Calculated properties

clean (110) surface of molybdenum, band of the symmetric C-H stretch of CH3 bonded to Al (one mode per cell) at the reacting site after the step AlHMe2 → AlMe2* + H*, supercell cross-section 1.1 nm²; rev-vdW-DF2 (remark: such values missed their lab check in r2SCAN+rVV10; the product may have lower forms); harmonic wavenumber 2923 cm-1
free-standing phosphorene monolayer with In at one P site; r²SCAN+rVV10 (remark: such values missed their lab check); transition level above valence band (0/-1) 1.22 eV; transition level below conduction band (0/-1) -0.18 eV; transition level relative to the vacuum level (0/-1) -3.98 eV